Calculated properties

Task: estimate the DFT-PBEsol result for M-gadolinium orthoniobate.
Answer: average distance from Gd to its 8 nearest neighbors 2.377 Å